First-principles data

With rev-vdW-DF2, we obtain for Ti2PtAl5 (Cmmm) a density of states N(E) averaged over approximately EF ± 0.2 eV of 0.392 states/eV per atom.

Calculations on Zr3S4Te2 (P-3m1) ((0001) biaxial strain, ε = +0.5%) with r2SCAN+rVV10 yield a density of states N(E) averaged over approximately EF ± 0.2 eV of 0.196 states/eV per atom, an E_strain of 0.557 meV atom⁻¹ and a mean in-plane normal stress in the tension-positive convention of 0.648 GPa.

Calculations on ZrMnZn4 (F-43m) with r2SCAN meta-GGA yield a density of states N(E) averaged over approximately EF ± 0.2 eV of 0.459 states/eV per atom, a spin polarization ratio near the Fermi energy of -39.17 % and a largest on-site spin moment of 3.417 μ_B.

With HSE06 hybrid DFT, we obtain for ZrTiZn (I4mm) a density of states N(E) averaged over approximately EF ± 0.2 eV of 0.662 states/eV per atom and a mean Fermi velocity ⟨vF⟩ of 3.883 10⁵ m/s.

With optB88-vdW, we obtain for LaAu5 (P4/mmm) a density of states N(E) averaged over approximately EF ± 0.2 eV of 0.365 states/eV per atom.

With BEEF-vdW, we obtain for Ba2NiGe (R3m) (using the Ba2PdGe cell parameters) a density of states N(E) averaged over approximately EF ± 0.2 eV of 0.926 states/eV per atom and a mean Fermi velocity ⟨vF⟩ of 2.188 10⁵ m/s.

With HSE06 hybrid DFT, we obtain for TaIrCo (P63/mmc) a density of states N(E) averaged over approximately EF ± 0.2 eV of 0.470 states/eV per atom, a Hill shear modulus of 150.7 GPa, a Young's modulus (Voigt–Reuss–Hill average) of 389.5 GPa, an elastic constant C11 of 545.7 GPa, an elastic constant C12 of 253.8 GPa and an elastic constant C13 of 160.1 GPa.

Calculations on Ti3RuRh2 (P4/mmm) with rev-vdW-DF2+SOC yield a density of states N(E) averaged over approximately EF ± 0.2 eV of 1.043 states/eV per atom.

With r2SCAN-L, we obtain for VPd2Zn (P4/mmm) (using the VNi2Zn cell parameters) a density of states N(E) averaged over approximately EF ± 0.2 eV of 0.467 states/eV per atom and a mean Fermi velocity ⟨vF⟩ of 4.891 10⁵ m/s.

Calculations on PrCoSi (P4/nmm) with r2SCAN meta-GGA (remark: 4f moments left out) yield a density of states N(E) averaged over approximately EF ± 0.2 eV of 0.489 states/eV per atom, a spin polarization ratio near the Fermi energy of 13.39 % and a largest on-site spin moment of 0.590 μ_B.

Calculations on rubidium phosphide (P63/mmc) with DFT-LDA yield a density of states N(E) averaged over approximately EF ± 0.2 eV of 0.438 states/eV per atom.

With r2SCAN-L, we obtain for YRhCuSi2 (I-4m2) (using the YAuCuSi2 cell parameters) a density of states N(E) averaged over approximately EF ± 0.2 eV of 0.634 states/eV per atom.

Calculations on CaAu4Sb2 (R-3m) with optB88-vdW yield a density of states N(E) averaged over approximately EF ± 0.2 eV of 0.219 states/eV per atom.

With r2SCAN meta-GGA, we obtain for LuAuSi (P63/mmc) (using the LaAuSi cell parameters) a density of states N(E) averaged over approximately EF ± 0.2 eV of 0.417 states/eV per atom, a directionally averaged bare plasma frequency of 3.826 eV, a free-carrier plasma energy in the ab plane of 4.154 eV, an intraband plasma energy for polarisation parallel to the c axis of 3.068 eV, a ρ × λ (directional average) of 19.16 10⁻¹⁶ Ω m² and an in-plane ρλ product of 17.83 10⁻¹⁶ Ω m².

Calculations on CdCrF6 (R-3) (using the ZnCrF6 cell parameters) with GGA-PBEsol yield a density of states N(E) averaged over approximately EF ± 0.2 eV of 0.838 states/eV per atom, a spin polarization ratio near the Fermi energy of 100 % and a largest on-site spin moment of 1.694 μ_B.

Calculations on CaZr2Pt2 (I4/mmm) with rVV10 yield a density of states N(E) averaged over approximately EF ± 0.2 eV of 0.564 states/eV per atom.

Calculations on MgCuInSn (P3m1) with GGA-PBEsol yield a density of states N(E) averaged over approximately EF ± 0.2 eV of 0.275 states/eV per atom, a Hill shear modulus of 30.49 GPa, a Young's modulus (Voigt–Reuss–Hill average) of 77.79 GPa, an elastic constant C11 of 94.31 GPa, an elastic constant C12 of 38.43 GPa and an elastic constant C13 of 33.35 GPa.

Calculations on Ag2InSnSb2 (R3m) (-2.25% axial strain in the [0001] direction) with WC yield a density of states N(E) averaged over approximately EF ± 0.2 eV of 0.389 states/eV per atom.

With WC, we obtain for RhPt3Zn4 (P4/mmm) a density of states N(E) averaged over approximately EF ± 0.2 eV of 0.221 states/eV per atom.

Calculations on YNi3Ag2 (P6/mmm) with BEEF-vdW yield a density of states N(E) averaged over approximately EF ± 0.2 eV of 0.767 states/eV per atom.

With r2SCAN meta-GGA, we obtain for Mo3RhPt2 (P4/mmm) (on the lattice of Ta3RhPt2) a density of states N(E) averaged over approximately EF ± 0.2 eV of 0.857 states/eV per atom, a directionally averaged bare plasma frequency of 4.966 eV, a free-carrier plasma energy in the ab plane of 5.409 eV, a ρ × λ (directional average) of 10.28 10⁻¹⁶ Ω m², an in-plane ρλ product of 8.830 10⁻¹⁶ Ω m² and an out-of-plane (c-axis) ρλ product of 15.33 10⁻¹⁶ Ω m².

Calculations on YScCuAg (F-43m) with GGA-PBEsol yield a density of states N(E) averaged over approximately EF ± 0.2 eV of 0.678 states/eV per atom, a mean Fermi velocity ⟨vF⟩ of 4.436 10⁵ m/s, a directionally averaged bare plasma frequency of 4.658 eV and a ρ × λ (directional average) of 11.79 10⁻¹⁶ Ω m².

Calculations on Hf3RhCu2 (P4/mmm) with HSE06 hybrid DFT yield a density of states N(E) averaged over approximately EF ± 0.2 eV of 0.800 states/eV per atom.

With HLE17, we obtain for AgCu7 (Fm-3m) a density of states N(E) averaged over approximately EF ± 0.2 eV of 0.249 states/eV per atom.